First-principles data

* monoclinic Pr(SH)2Br (space group P2_1/m, No. 11): full matrix elements in PBEsol, on HSE06's bands electron mobility calculated with full electron–phonon matrix elements 32 cm²/Vs